## NbZr₃Te₈ (space group R-3m), freestanding sheet, 1L nanosheet
HSE06+D3(BJ) results
remark: doubtful
electron work function: 4.82 eV

## Al₇Zn₂Sr₃ (space group C2/m), neutral Sr vacancy (16-fold site), 36-atom simulation cell, with respect to the elemental phases
r²SCAN results
formation enthalpy: 2.07 eV

## AlMg₃Ba₂Ge₄ (space group P-4m2)
sX-LDA results
electronic density of states near the Fermi level (within about 0.4 eV): 0.192 states/eV per atom

## full-Heusler Pd₂MgSb (110), 9.1 Å thin film
HSE results
remark: doubtful: it includes the strain energy of another functional's geometry
surface formation energy: 0.77 J m-2

## Na₂RbCsSe₂ (space group P4mm), neutral Na interstitial, 24-atom simulation cell, with respect to the elemental phases
r²SCAN results
formation enthalpy: 2.10 eV

## Ni₉Mn₂Sb (space group P4/mmm), Pb-on-Sb substitution, 1/4 substitution
BEEF-vdW results
remark: doubtful: it includes the strain energy of another functional's geometry
substitution energy: 1.38 eV

## Ni9InSb2 (space group P4/mmm)
MS-PBEl results
electronic density of states near the Fermi level (within about 0.4 eV): 0.693 states/eV per atom

## AgAu₂Nb, (110) slab, thickness t ≈ 8 Å
SOGGA results
electronic density of states near the Fermi level (within about 0.2 eV): 0.845 states/eV per atom

## chalcopyrite silver gallium selenide, Ru-on-Ga substitution, 1/10 substitution
GGA-PBEsol results
substitution energy: 2.73 eV

## zinc oxide, Ta-on-Zn substitution, 1/18 substitution
HSE results
remark: doubtful: it includes the strain energy of another functional's geometry
substitution energy: 1.92 eV

## tetragonal copper cadmium germanium selenide, As-on-Se substitution, 1/16 substitution
MACE-MPA-0+D3(BJ) (machine-learned potential) results
substitution energy: 0.96 eV

## GdNi2O4 (space group I41/a)
HSE results
electronic density of states near the Fermi level (within about 0.4 eV): 0.064 states/eV per atom
electron spin polarization in an energy window around E_F: -100 %
largest on-site spin moment: 6.944 μB

## Sn₄Pt₂Rh (10-11) (space group R-3m), 3.6 Å thin film
mBEEF results
remark: doubtful: the k-mesh, or the interpolation on it, may be too coarse
electron work function: 4.55 eV

## Cd₂MgSe₃ (space group P1), N-on-Se substitution (site 1 of 6), 1/12 substitution
GGA-PBEsol results
substitution energy: 3.18 eV

## TaVCrC2 (space group R3m)
r²SCAN results
volume: 10.6 A^3/atom

## Zn₄Cd₃SSe₆ (space group Cm), Ga-on-Zn substitution (site 3 of 4), 1/12 substitution
GGA-PBEsol results
computed largest gap near E_F: 0.677 eV
computed E_LUMO − E_HOMO: 0.000 eV